* C10H6O4N4 (Fmmm): r2SCAN+rVV10 N quadrupolar coupling constant CQ (absolute value) 4.36 MHz, highest N NQR frequency 4.21 MHz
* KCuMnSe2S (Cmcm): r2SCAN Cu quadrupolar coupling constant CQ (absolute value) 4.01 MHz, highest Cu NQR frequency 2.09 MHz, electric field gradient Vzz at Mn 1.94 ×10²¹ V/m², asymmetry parameter of the electric field gradient at Mn 0.03, Mn quadrupolar coupling constant CQ (absolute value) 15.5 MHz, highest Mn NQR frequency 4.64 MHz
* Sc2ZrSnB (P4/mmm): r2SCAN B quadrupolar coupling constant CQ (absolute value) 0.246 MHz, highest B NQR frequency 0.123 MHz
* Pd9ZnBi2 (P4/mmm): r2SCAN Bi quadrupolar coupling constant CQ (absolute value) 34.2 MHz, highest Bi NQR frequency 5.70 MHz